BeO (11-20)/hexagonal CuI (10-10) interface / r2SCAN+rVV10 with HSE06 band edges / valence offset (film less substrate): -3.26 eV / conduction offset (film less substrate): 3.74 eV
KMnF3 (110)/As2Se3 (010) interface / r2SCAN+rVV10 with HSE06 band edges / valence offset (film less substrate): -0.547 eV / conduction offset (film less substrate): 2.56 eV
Fm-3m NaCl(110) on Fm-3m CrN(100) / r2SCAN+rVV10 with HSE06 band edges / valence offset (film less substrate): -3.44 eV / conduction offset (film less substrate): 1.63 eV
P-43m Cu3VSe4(110) on Pnma LaFeO3(100) / r2SCAN+rVV10 with HSE06 band edges / valence offset (film less substrate): 1.36 eV / conduction offset (film less substrate): -0.599 eV
PbF2 (110)/InGaO3 (11-20) interface / r2SCAN+rVV10 with HSE06 band edges / valence offset (film less substrate): -0.163 eV / conduction offset (film less substrate): 1.97 eV
SnO2 (100)/CsS (011) interface / r2SCAN+rVV10 with HSE06 band edges / valence offset (film less substrate): -2.89 eV / conduction offset (film less substrate): -2.74 eV
YNiSb (110)/Cu2GeSe3 (010) interface / r2SCAN+rVV10 with HSE06 band edges / valence offset (film less substrate): 0.298 eV / conduction offset (film less substrate): 0.215 eV
P3121 AlPO4(0001) on P312 SrGeTeO6(0001) / r2SCAN+rVV10 with HSE06 band edges / valence offset (film less substrate): 1.33 eV / conduction offset (film less substrate): 3.93 eV
MgI2 (01-11)/Sc2Se3 (001) interface / r2SCAN+rVV10 with HSE06 band edges / valence offset (film less substrate): -1.57 eV / conduction offset (film less substrate): 1.32 eV
KF (100)/BaO2 (001) interface / r2SCAN+rVV10 with HSE06 band edges / valence offset (film less substrate): -3.55 eV / conduction offset (film less substrate): 0.993 eV
ThO2 (111)/Nd2O2Se (0001) interface / r2SCAN+rVV10 with HSE06 band edges (remark: 4f levels left out) / valence offset (film less substrate): -1.62 eV / conduction offset (film less substrate): 1.43 eV
hexagonal GaN (11-20)/tetragonal ZrO2 (100) interface / r2SCAN+rVV10 with HSE06 band edges / valence offset (film less substrate): 1.89 eV / conduction offset (film less substrate): -0.604 eV [measured: the interface of GaN with ZrO2: valence band offset = 1 eV (GaN's edge is the higher, film, ZrO2 by atomic layer deposition, XPS), conduction band offset = 1.2 eV (ZrO2's edge is the higher, film, ZrO2 by atomic layer deposition, XPS)]
Fm-3m LiBr(100) on Fm-3m MgSe(100), fit 2 / r2SCAN+rVV10 with HSE06 band edges / valence offset (film less substrate): -1.65 eV / conduction offset (film less substrate): 1.94 eV
SrS (100)/Ba2SnO4 (001) interface / r2SCAN+rVV10 with HSE06 band edges / valence offset (film less substrate): 1.57 eV / conduction offset (film less substrate): 0.567 eV
Fm-3m NaCl(100) on P41212 MgAs4(101) / r2SCAN+rVV10 with HSE06 band edges / valence offset (film less substrate): -3.75 eV / conduction offset (film less substrate): 1.53 eV
hexagonal BN (0001)/SrCO3 (100) interface / r2SCAN+rVV10 with HSE06 band edges / valence offset (film less substrate): 0.640 eV / conduction offset (film less substrate): -0.245 eV